Calculated properties

r2SCAN gives GaNSc2 (space group R-3m) a mean interband ε2 from 800 to 2500 nm of 11.

r2SCAN predicts that Ba2Pd6SbAs (space group R-3m) has a mean Bader basin volume (Ba) of 27.6 Å³, a mean Bader basin volume (Pd) of 22.1 Å³, a mean Bader basin volume (Sb) of 24.1 Å³ and a mean Bader basin volume (As) of 17.8 Å³.

r2SCAN+U shifted to the HSE06 gap gives SrCaFe2O5 (space group Pna21) an onset of direct absorption at 1 per μm of 3.58 eV, a calculated onset above band gap of 0.32 eV, an onset of direct absorption at 10 per μm of 4.27 eV, a direct absorption at 589 nm of 0.00 per μm and an efficiency of an ideal solar cell 0.5 μm thick by direct absorption of 1.1 %.

r2SCAN predicts that the 121Sb Mössbauer spectrum of Ca2RhSbO6 (space group P21/c) has an isomer shift against InSb (Sb) of 7.60 mm/s, a quadrupole coupling (Sb) of 0.95 mm/s, a field gradient Vzz (Sb) of -2.16 ×10²¹ V/m² and a field gradient's asymmetry (Sb) of 0.13.

r2SCAN shifted to the HSE06 gap predicts that CuBeF5 (space group C2/c) has a refractive index at long wavelengths of 1.67, an electronic permittivity of 2.80, a refractive index at 589 nm of 1.74, a birefringence at long wavelengths of 0.153, a birefringence at 589 nm of 0.204 and a Abbe number of 12.

r2SCAN+rVV10 gives C9H5Cl3N2O (space group P21/c) an energy above hull of 330 meV/atom, a cohesive energy of 4.95 eV/atom and a density of 1.77 g/cm³.

r2SCAN gives InS8Ta5 (space group C2/m) a calculated band gap of 0.00 eV.

r2SCAN gives K3ScSi2O7 (space group P63/mmc) a mean Bader charge (K) of 0.84 e, a mean Bader charge (Sc) of 2.18 e, a mean Bader charge (Si) of 3.31 e and a mean Bader charge (O) of -1.62 e.